| compound | symmetry | theory | result |
|---|---|---|---|
| rhombohedral BiO2Rb | R-3m, No. 166 | PBE | hole mass (harmonic mean over directions) 1.922 m_e |
| trigonal Ge2Sc2Te5 | P-3m1, No. 164 | rVV10 | volume 29.8 Å³/atom |